DFT results

Compound  Symmetry  System  Theory  Remark  Result
one Ag atom on free-standing pristine monolayer h-BN, at 2% biaxial tension  -  -  r²SCAN+rVV10  not checked against measurements  E$_{b}$ for penetration through the sheet, from the landing site 8.57 eV
gas-phase dissociation SnH3(SiMe3) → SnH2(SiMe3) + H  -  -  PBE0-D3(BJ)//ωB97X-D3(BJ)  not checked against measurements  bond cleavage energy at 0 K 3.00 eV
In$_{2}$O$_{3}$(111) (bixbyite, clean surface)  -  surface In atom (bonded to 5 O, and to O of the adsorbate; 0.9 Å below the adsorbate-free surface's top heavy atom; one of 2 alike) beside reacted acetylacetone (enol) (split into C5H7O2 (on In) and H (on O)), at a coverage of 0.56/nm²  r²SCAN ΔSCF on r²SCAN+rVV10 geometries  other products may be lower  In 3d5/2 relative binding energy (substrate line set to zero) 0.14 eV; initial-state contribution to the In 3d5/2 core-level shift relative to the substrate peak -0.01 eV; relaxation contribution to the In 3d5/2 chemical shift with respect to the substrate peak 0.15 eV
gas-phase dissociative ionization e⁻ + TaCl4(acac) → TaCl3(acac) + Cl⁺ + 2 e⁻  -  acac: acetylacetonato  r²SCAN-D4//ωB97X-D3(BJ)  not checked against measurements  thermodynamic energy threshold E$_{thr}$ at 0 K 16.69 eV
the gas-phase dissociative ionization e⁻ + Si(GeH3)(OMe)3 → Si(OMe)3⁺ + GeH3 + 2 e⁻  -  -  r²SCAN-D4//ωB97X-D3(BJ)  not checked against measurements  thermodynamic energy threshold E$_{thr}$ at 0 K 9.30 eV
gas-phase reaction SeH(NEt2) → Se + HNEt2  -  -  ωB97M(2)//PBE0-D3(BJ)  not checked against measurements; the products need a change of spin  enthalpy of activation, ΔH‡, at T = 298 K for one step 136.3 kJ/mol
clean Si(001)-2×1  -  band of the bend of SiH bonded to three Si (the higher in wavenumber of 2 such; one mode per cell) at the reacting site after the step BH3(g) → BH2* + H* (at the two atoms of one dimer (bare Si and bare Si)), 2.4 nm² cell  r²SCAN+rVV10  not checked against measurements; this method's intensities are noisy on Si and Ge, and weak ones by twofold or more; the product may have lower forms  out-of-plane IR intensity per cell 0.2 km/mol
the gas-phase dissociation HOCH2CH2OH⁺ → CH2CH2OH + OH⁺  -  parent molecule: ethylene glycol  ωB97M-V//ωB97X-D3(BJ)  not checked against measurements  dissociation energy (T = 0 K) 7.52 eV
threefold-coordinated Ga atom with one dangling bond and three N neighbours, near the interface between SiO$_{2}$ and the polar faces of GaN  -  0.7 Å into the GaN from interface 1, the Ga face, (0001), of GaN against SiO2, total charge 0, reaction: Ga-H + HF → Ga-F + H2  HISS  one path at one site in one model; the H2 is bound to the site; an end point may not be fully relaxed; more than one step, with one saddle converged; the path dips below its end; not checked against measurements  reverse energy barrier 0.98 eV
clean (110) surface of tungsten  -  Si2Cl6 adsorbed on a full inhibitor layer of (dimethylamino)trimethylsilane (bound by SiMe3(NMe2) → SiC5H14N* + ½ H2; 2.0 per nm²), less one molecule per cell,, 1.48 nm² periodic slab, gas held at 10 Pa  transition-state theory on r²SCAN+rVV10  not checked against measurements; with estimated vibrations  log10 θ$_{eq}$ of the intact molecule at 400 °C, neglecting reactions -7.1
Zr2Al  I4/mcm  (100) top surface, current in that plane and perpendicular to [001], single crystal with fully diffuse surfaces  r²SCAN + a Boltzmann size-effect model  not checked against measurements; its bulk resistivity comes from a calculation that missed its lab check  ρ$_{film}$ (5 nm, 295 K) 67.5 micro-ohm cm; ρ$_{film}$ (10 nm, 295 K) 59.6 micro-ohm cm; ρ$_{film}$ (20 nm, 295 K) 55.8 micro-ohm cm
layered hexagonal phase of AlN containing zinc at 8.33% and silicon at 8.33% of the cation sites, constrained to stay flat  -  in-plane cell vectors of the wurtzite phase's (0001) plane scaled by +2% biaxial strain, one special quasi-random Al$_{40}$Zn$_{4}$Si$_{4}$N$_{48}$ cell  HSE06 on r²SCAN+rVV10 geometries  not checked against measurements  VBM relative to the wurtzite film's VBM (anion-aligned) 0.73 eV; energy of the lowest unoccupied state measured from the wurtzite film's, with the anions as the common reference 0.80 eV
one added water molecule (whole or as two hydroxyls) in amorphous Ga-Zn oxide (Ga:Zn = 1:5)  -  at a site beside a void where it rests at charge 0 as two hydroxyls, with O bonded to Ga at 1.90 Å, Zn at 2.01 Å, Zn at 2.10 Å, and O bonded to Zn at 1.95 Å, Zn at 2.06 Å  DD-PBE0  a learned potential made the glass; not checked against measurements, and a related check on crystals missed; one site in one model; includes a lasting rearrangement of the glass  energy of the dissociated state (two OH groups) relative to the molecular state -0.55 eV
CH$_{2}$NH* dissociation to CH$_{2}$* and NH* on the Si termination of ZrSi$_{2}$(021) (c < a < b setting)  -  -  optB88-vdW//rev-vdW-DF2  the same calculation in rev-vdW-DF2 missed its lab check  transition-state energy relative to the adsorbed reactant 0.83 eV; transition-state energy referenced to the vapor-phase reactant -1.08 eV
the aqueous cleavage of the Si-N bond of Si(OH)2-NH in the ring Si(OH)2NH(SiH2NH) (a cluster model of silicon nitride) by HF2⁻  -  3 further explicit waters, etchant at 1 mol/L, associative path  ωB97M-V/SMD//B3LYP-D4  this method missed its lab check; ωB97M-V's Si-N barriers are far below those from measured etch rates  gas-phase electronic energy component of the Gibbs free energy of activation at 25 °C -31.9 kJ/mol; implicit solvation term in ΔG‡ (25 °C) -3.1 kJ/mol; zero-point correction to the Gibbs free energy barrier at 25 °C 19.1 kJ/mol; ΔH‡_thermal (25 °C, excl. ZPE) -2.6 kJ/mol; −TΔ‡S (25 °C) 57.7 kJ/mol
amorphous Al2O3 with 7.2 OH per nm²  -  reaction benzotriazole → C6H4N3* + H* (by N-H scission), 1.11 nm² cell  optB88-vdW//r²SCAN+rVV10  r2SCAN+rVV10 missed its lab check on barriers; a higher saddle may lie on the way; includes a surface proton's move; one patch of a glass that a learned potential made; other bonds change too; the slab has a lower form  barrier height measured from the adsorbed state 0.59 eV
clean GaAs(111)B-2×2  -  reaction H2(g) → H* + H* (dissociative adsorption) at two atoms of one trimer (bare As and bare As), 1.66 nm² cell  RPBE//r²SCAN+rVV10  not checked against measurements  reactant adsorption energy (negative if bound) 0.00 eV; overall reaction energy, from the separated reactants to the product 0.46 eV
thermally driven ALD of CoSi$_{2}$ on (111)-oriented, Si-terminated CoSi$_{2}$ with [Co(acac)2] pulsed first, SiCl$_{4}$ second and H$_{2}$ third  -  doses: 10 Pa for 2 s then 100 Pa for 10 s then 100 Pa for 10 s, with 5 s purges, acac: acetylacetonate  a mean-field microkinetic model on RPBE//rev-vdW-DF2 (worse than guessing on published processes)  this model missed its lab check; growth from the precursor alone may be false; the model has no sink for the precursor's carbon, so any that stays limits growth; saturation is unsure, as dense layers rebuild the surface; no growth of CoSi2; that may be false, as this functional puts deposition too far uphill  net Co GPC at 400 °C 0.00 atoms/nm²; net Si GPC at 400 °C 0.00 atoms/nm²
reaction SF$_{4}$Br(g) + e⁻ → SF$_{4}$⁺(g) + Br(g) + 2e⁻  -  -  r²SCAN-D4//ωB97X-D3(BJ)  not checked against measurements; a species has a lower, rearranged form; the neutral has a lower form  thermodynamic energy threshold E$_{thr}$ at 0 K 11.13 eV
[PtCl(H2O)3]⁺ + Cl⁻ ⇌ [PtCl2(H2O)2] + H2O in water  -  -  ωB97M-V/SMD//B3LYP-D4 with 12 explicit outer waters plus a DLPNO-CCSD(T) correction found without them  the same calculation in ωB97M-V/SMD missed its lab check; the method's mean absolute error on like measurements is 2.3 log units  log₁₀ K$_{bind}$ (25 °C) 5.5
La/Nb co-substituted Pca2₁ HfO$_{2}$ (La on 3.12% of cation sites, Nb on 3.12% of cation sites)  -  zero stress, one Hf$_{30}$LaNbO$_{64}$ special quasirandom structure (SQS)  HSE06 hybrid DFT  not checked against measurements  one third of the trace of the optical dielectric tensor 4.46
polar orthorhombic hafnium oxide  Pca2$_{1}$  Mo at an interstitial site (Mo$_{i}$)  DD-RSH-CAM  a lower state may be missing; less sure for a partly filled d or f shell; this method missed its lab check  (2+/+) CTL above the VBM 4.05 eV; (2+/+) CTL below the CBM 3.06 eV; (+/0) CTL above the VBM 5.04 eV; (+/0) CTL below the CBM 2.06 eV
diamond-cubic Ge  Fd-3m  interstitial Zn, neutral, 1e20 defects/cm³  HSE06 (partly with r²SCAN force constants) + T-matrix and Boltzmann transport  the same calculation in r2SCAN missed its lab check; from a small supercell, whose images affect the defect strongly  phonon thermal conductivity at 300 K with mean free paths limited to 20 nm by boundary scattering 6.79 W m⁻¹ K⁻¹; phonon thermal conductivity at 300 K with mean free paths limited to 100 nm by boundary scattering 12.7 W m⁻¹ K⁻¹; phonon thermal conductivity at 300 K with mean free paths limited to 1000 nm by boundary scattering 21.2 W m⁻¹ K⁻¹
reactant complex of the gas-phase ligand exchange SiH(N(CH3)2)3 + AlH3 → SiH2(N(CH3)2)2 + AlH2(N(CH3)2)  -  spin multiplicity 1  ωB97X-D3(BJ)  -  silicon–nitrogen distance for the bond that the reaction cleaves 1.82 Å; MBO(Si–N) for the bond broken during the reaction 0.84; aluminum–hydrogen distance for the bond that the reaction cleaves 1.60 Å; MBO(Al–H) for the bond broken during the reaction 0.92; distance between the Si and H atoms that become bonded in the reaction 3.43 Å; silicon-hydrogen bond order from Mayer analysis for the bond that the reaction forms 0.02